First-principles data

Compound	Symmetry	System	Functional	Remark	Surface energy [J/m²]
tetragonal Pt5ZnP	P4/mmm	(001)-oriented surface	r²SCAN	-	1.43
CeOs2Si2	I4/mmm	(001) surface	r²SCAN	-	1.60
half-Heusler TiRhSb	F-43m	(111)-oriented surface	r2SCAN+rVV10	may be polar	2.05
YNbN2	Cm	(001) surface	GGA-PBE	-	1.92